Computed values

Q: What does r2SCAN+D3(BJ) give for Hf2S3Sn2Te5 [Pm]?
A: The mean bond length at the Te site for 3-fold coordination is 2.910 Å.

Task: estimate the PBE+D3(BJ) result for In4SSe2Te [Cm].
Answer: mean bond length at the Te site for 3-fold coordination 2.813 Å and mean bond length at the S site for 3-fold coordination 2.576 Å

Q: What does rev-vdW-DF2 give for SnGeSb4Te4S4 [Cm]?
A: The mean bond length at the Te site for 3-fold coordination is 2.995 Å and the mean bond length at the S site for 3-fold coordination is 2.729 Å.